Nb₂CSi in No. 59 (at p = 8 GPa) was studied in PW91, where its density of states within about 0.2 eV of the Fermi level equals 0.539 states/eV per atom.